| crystal | space group | system | functional | result |
|---|---|---|---|---|
| monoclinic Lu₂S₅Zr | C2/m | - | r2SCAN+rVV10 | mean atomic volume 24.0 Å^3/atom |
| triclinic Al₆Au₅HgLiMg₁₁O₂₄ | P1̄ | - | r2SCAN+rVV10 | mean atomic volume 10.2 Å^3/atom |
| monoclinic AsGeO₆Y | P2₁/m | (101) facet | r2SCAN | E_surf 0.83 J m-2 |
| rhombohedral AsGaGeLu₂O₂Zn | R3m | - | r2SCAN | calculated Eg^dir 0.19 eV |